Simulation summary

ScTi3N4 (Pm-3m) | PET-OMat-S (machine-learned potential) | mean atomic volume: 10.0 A^3/atom
Ga4TeSe2S (P2/m) | PET-OMat-S+D3(BJ) (machine-learned potential) | mean atomic volume: 25.2 A^3/atom